Simulation summary

| crystal | symmetry | case | theory | formation energy per atom [eV/atom] |
|---|---|---|---|---|
| Rh3Si4 | Pnma | - | DFT-r2SCAN | -0.74 |
| Ba<sub>3</sub>I<sub>7</sub>Tl | Cmcm, No. 63 | - | r2SCAN+rVV10 | -1.76 |
| Al<sub>2</sub>Co<sub>4</sub>CrFe | R-3m, No. 166 | - | DFT-r2SCAN | -0.29 |
| Fe<sub>47</sub>GaGe<sub>16</sub> | I4/mmm, No. 139 | - | DFT-r2SCAN | -0.06 |
| B<sub>90</sub>Ta<sub>44</sub>W | C2/m, No. 12 | - | DFT-r2SCAN | -0.67 |
| Ni8Zn8CSb8 | Imm2 | no spin | DFT-r2SCAN | -0.09 |
| Ag<sub>3</sub>Se<sub>8</sub>Sn<sub>3</sub> | R-3m, No. 166 | - | r2SCAN+rVV10 | -0.30 |
| LaMn6Sn2Ge4 | P6/mmm | - | DFT-r2SCAN | -0.21 |
| SeTeZr | P2<sub>1</sub>/m, No. 11 | - | r2SCAN+rVV10 | -1.30 |
| Co<sub>4</sub>FeGa<sub>2</sub>V | R-3m, No. 166 | - | DFT-r2SCAN | -0.28 |
| MgMn<sub>2</sub>O<sub>6</sub>Sn | R3, No. 146 | - | r2SCAN+U+rVV10 | -2.18 |
| Cu8Mn7FeO16 | P-1 | - | r2SCAN+U | -1.47 |